Calculated properties

SnSi6C7 (space group No. 160) by GGA-PBEsol → computed E_g 0.55 eV
AsSbSTe2, sheet, +3.2% biaxial strain in its plane by DFT-LDA (remark: doubtful) → ionisation energy 6.12 eV
Y4VGa12 (space group Im-3m) by GGA-PBE → net magnetization 0.00 μ_B/atom
Sb2Se2Te, nanosheet, under an in-plane biaxial strain of +0.8% by GGA-PBEsol (remark: doubtful) → electron affinity χ 4.85 eV